- the reaction Rh(acac)(cod)* → Rh(acac)* + cod* on Rh(211) precovered with 4.5 Si per nm², 1.78 nm² cell, acac: acetylacetonate, cod: 1,5-cyclooctadiene: harmonic transition-state theory on RPBE//rev-vdW-DF2 (remark: DFT didn't follow the whole path; may be too fast, as any rise to the separated fragments isn't counted) log10 of the forward rate constant in s⁻¹ (200 °C) -0.4, log10 of the forward rate constant in s⁻¹ (300 °C) 2.2, log10 of the forward rate constant in s⁻¹ (400 °C) 4.0, log10 of the reaction probability per collision from the gas (300 °C) -16.4
- splitting of adsorbed Ir(acac)(CO)2 into Ir(CH3C(O)CC(CH3)O)(CO)2* and H* on Ir(211) with a preadsorbed O density of 7.7 per nm², 1.82 nm² cell, acac: acetylacetonate: harmonic transition-state theory on rev-vdW-DF2 (remark: this method missed its lab check on clean surfaces' barriers; an adsorbed state may be short-lived; it may split as it lands; may be too fast, as any rise to the separated fragments isn't counted) log10 of the forward rate constant in s⁻¹ (200 °C) 2.4, log10 of the forward rate constant in s⁻¹ (300 °C) 4.4, log10 of the forward rate constant in s⁻¹ (400 °C) 5.8
- reaction Ru(cymene)(tmm)* → Ru(CH2C(CH)CH2)(cymene)* + H* on Ru(0001) precovered with 7.5 CO per nm², 1.59 nm² cell, cymene: p-cymene, tmm: trimethylenemethane: harmonic transition-state theory on rev-vdW-DF2 (remark: this method missed its lab check on clean surfaces' barriers; a lower path may have been missed; may be too fast, as any rise to the separated fragments isn't counted) log10 of the forward rate constant in s⁻¹ (200 °C) 10.7, log10 of the forward rate constant in s⁻¹ (300 °C) 11.1, log10 of the forward rate constant in s⁻¹ (400 °C) 11.4
- the reaction H2O2* → 2 OH* on Mo(110) precovered with 4.5 N(CH3)2 per nm², 1.12 nm² cell: harmonic transition-state theory on r²SCAN+rVV10//rev-vdW-DF2 (remark: the same calculation in rev-vdW-DF2 missed its lab check on clean surfaces' barriers; the layer rearranges into a higher form than its reference, and a lower one may exist; only an estimate, as no saddle converged) log10 of the forward rate constant in s⁻¹ (200 °C) 13.0, log10 of the forward rate constant in s⁻¹ (300 °C) 13.0, log10 of the forward rate constant in s⁻¹ (400 °C) 13.0, log10 of the backward rate constant in s⁻¹ (300 °C, per site at unit coverages) -34.7
- the reaction Al(MeCp)(CH3)2* → Al(CH3)2* + (MeCp)* on Al-terminated D023-ZrAl3(110): harmonic transition-state theory on RPBE//rev-vdW-DF2 (remark: no saddle, as the path falls straight to the products) log10 of the forward rate constant in s⁻¹ (200 °C) 12.3, log10 of the forward rate constant in s⁻¹ (300 °C) 12.4, log10 of the forward rate constant in s⁻¹ (400 °C) 12.4, log10 of the backward rate constant in s⁻¹ (300 °C, per site at unit coverages) 6.1, log10 of the reaction probability per collision from the gas (300 °C) -6.2
- the reaction Cu(acac)2* → Cu(acac)* + acac* on Al-terminated θ-CuAl2(001) precovered with 1.1 acac per nm², 1.83 nm² cell, acac: acetylacetonate: harmonic transition-state theory on optB88-vdW//rev-vdW-DF2 (remark: the same calculation in rev-vdW-DF2 missed its lab check on clean surfaces' barriers; it may split as it lands; the saddle has no imaginary mode on a rigid slab; may be too fast, as any rise to the separated fragments isn't counted) log10 of the forward rate constant in s⁻¹ (200 °C) 11.7, log10 of the forward rate constant in s⁻¹ (300 °C) 11.9, log10 of the forward rate constant in s⁻¹ (400 °C) 11.9
- reaction Al(dmap)(CH3)2* → Al(dmap)(CH3)* + CH3* on Al-terminated NiAl(100), dmap: 1-dimethylamino-2-propoxide: harmonic transition-state theory on r²SCAN+rVV10//rev-vdW-DF2 (remark: the same calculation in rev-vdW-DF2 missed its lab check on barriers; no saddle, as the path falls straight to the products) log10 of the forward rate constant in s⁻¹ (200 °C) 12.5, log10 of the forward rate constant in s⁻¹ (300 °C) 12.5, log10 of the forward rate constant in s⁻¹ (400 °C) 12.5, log10 of the backward rate constant in s⁻¹ (300 °C, per site at unit coverages) 8.1, log10 of the reaction probability per collision from the gas (300 °C) 0.0
- the reaction Si3H8* → SiH3SiH2* + SiH3* on Si-terminated CoSi2(111) precovered with 9.0 Cl per nm², 1.12 nm² cell: harmonic transition-state theory on optB88-vdW//rev-vdW-DF2 (remark: the same calculation in rev-vdW-DF2 missed its lab check on clean surfaces' barriers; the surface itself rearranges; may include a further rebuilding of the surface; only an estimate, as no saddle converged) log10 of the forward rate constant in s⁻¹ (200 °C) -14.7, log10 of the forward rate constant in s⁻¹ (300 °C) -9.8, log10 of the forward rate constant in s⁻¹ (400 °C) -6.2, log10 of the reaction probability per collision from the gas (300 °C, if the layer doesn't block it) -21.8
- AlH(CH3)2* + RuF5* -> AlH(CH3)2F* + RuF4* on Al/Ru-terminated RuAl (110): harmonic transition-state theory on optB88-vdW//rev-vdW-DF2 (remark: the same calculation in rev-vdW-DF2 missed its lab check on barriers; close to its periodic image, so may depend on the cell's size; only an estimate, as no saddle converged) log10 of the forward rate constant in s⁻¹ (200 °C, per site at unit coverages) 3.1, log10 of the forward rate constant in s⁻¹ (300 °C, per site at unit coverages) 4.9, log10 of the forward rate constant in s⁻¹ (400 °C, per site at unit coverages) 6.1, log10 of the backward rate constant in s⁻¹ (300 °C, per site at unit coverages) -4.1
- reaction AlCpCl* → AlCl* + (Cp)* on Al/Cu-terminated η2-CuAl(001) (axes b < c < a): harmonic transition-state theory on r²SCAN+rVV10//rev-vdW-DF2 (remark: the same calculation in rev-vdW-DF2 missed its lab check on barriers) log10 of the forward rate constant in s⁻¹ (200 °C) 7.5, log10 of the forward rate constant in s⁻¹ (300 °C) 8.2, log10 of the forward rate constant in s⁻¹ (400 °C) 8.8, log10 of the backward rate constant in s⁻¹ (300 °C, per site at unit coverages) 7.8
- reaction NiCp2* → Ni(Cp)* + (Cp)* on Ni/Si-terminated NiSi(111) precovered with 3.9 I per nm², cell cross-section 1.54 nm^2: harmonic transition-state theory on optB88-vdW//rev-vdW-DF2 (remark: the same calculation in rev-vdW-DF2 missed its lab check on clean surfaces' barriers; the layer rearranges into a higher form than its reference, and a lower one may exist; DFT didn't follow the whole path; may be too fast, as any rise to the separated fragments isn't counted) log10 of the forward rate constant in s⁻¹ (200 °C) 0.6, log10 of the forward rate constant in s⁻¹ (300 °C) 2.8, log10 of the forward rate constant in s⁻¹ (400 °C) 4.3